First-principles data

* MgZnO2 (space group F-43m): rigid-ion Morse (force field) V/N 11.9 Å3/atom